We ran HSE06+BSE on KNa2PO3S [Cm, no. 8] (-1.5% biaxial strain parallel to (001), zero out-of-plane strain) and found that its Eb^exc of the direct-exciton ground state is 1.172 eV, its spectral position of the lowest-energy bright exciton is 5.010 eV and its 589 nm refractive index with excitonic contributions included is 1.811. When Ba3SeO6 [R-3, no. 148] is calculated with HSE06+BSE, the Eb^exc of the direct-exciton ground state is 1.105 eV and the 589 nm refractive index with excitonic contributions included is 2.021. We ran HSE06+BSE on RbO2Cl [Cmcm, no. 63] (strained +3.6% in shear between [001] and [100]) and found that its Eb^exc of the direct-exciton ground state is 3.400 eV and its spectral position of the lowest-energy bright exciton is 3.876 eV. We ran HSE06+BSE on Cs6OS2 [P-3m1] and found that its Eb^exc of the direct-exciton ground state is 0.750 eV. When BaTaNbO6 [Cm] is calculated with HSE06+BSE, the Eb^exc of the direct-exciton ground state is 1.130 eV, the spectral position of the lowest-energy bright exciton is 4.411 eV and the 589 nm refractive index with excitonic contributions included is 2.073. When scheelite HfGeO4 (uniaxial strain ε = +2.4% along [100]) is calculated with HSE06+BSE, the Eb^exc of the direct-exciton ground state is 0.416 eV, the spectral position of the lowest-energy bright exciton is 5.673 eV and the 589 nm refractive index with excitonic contributions included is 2.116. When hcp Ar [P6_3/mmc, no. 194] (at a pressure of 4 GPa) is calculated with G0W0+BSE, the Eb^exc of the direct-exciton ground state is 1.563 eV, the spectral position of the lowest-energy bright exciton is 11.92 eV and the 589 nm refractive index with excitonic contributions included is 1.475. Experiment gives Ar (solid, Fm-3m) at ambient pressure an exciton binding energy of 2.1 eV (Frenkel exciton, gap minus lowest exciton energy) and a refractive index of 1.29 (at 488 nm, 60 K). We ran G0W0+BSE on fluorite-type SrCl2 [Fm-3m, no. 225] and found that its Eb^exc of the direct-exciton ground state is 0.774 eV and its 589 nm refractive index with excitonic contributions included is 1.788. In experiments on it, the refractive index is 1.6.